compound	theory	remark	electronic reaction energy [eV]	reaction free energy with each gas at 1 bar (200 °C) [eV]	reaction free energy with each gas at 1 bar (300 °C) [eV]	reaction free energy with each gas at 1 bar (400 °C) [eV]
reaction RuOF4(g) + (CH3)2NNH2(g) → Ru(s) + CF2O(g) + HCN(g) + 5/2 H2(g) + 1/2 N2(g) + 2 HF(g)	optB88-vdW//rev-vdW-DF2	this method missed its lab check, putting depositions too far uphill	-1.19	-5.10	-5.77	-6.45
reaction MoOF4(g) + 3 CH3CH2OH(g) → Mo(s) + 3 CH3CHO(g) + H2O(g) + 4 HF(g)	optB88-vdW//rev-vdW-DF2	this method missed its lab check, putting depositions too far uphill	4.17	1.02	0.45	-0.13